Task: estimate the SevenNet-0+D3(BJ) (machine-learned potential) result for InAl2Sb3 (Imm2).
Answer: bulk modulus B 50 GPa

Q: What does vdW-DF-cx give for tetragonal bismuthyl bromide (P4/nmm, #129) (remark: doubtful: it relaxed to a cell whose proportions differ from the given one's by over 8%)?
A: The hole effective mass (harmonic mean over directions) is 1.073 mₑ.